Calculated properties

Compound & System & Functional & Remark & R(Ta-N) in the transition-state geometry, bond broken [angstrom] & Lower bound on ν$_{imag}$ at the transition state [cm^-1] \\
\hline
bare Cu(111) & reaction Ta(NMe2)5 → Ta(NMe2)4* + NMe2* (dissociative adsorption), 0.88 nm² cell & r2SCAN+rVV10 & crowded by its periodic images & 2.97 & 158 \\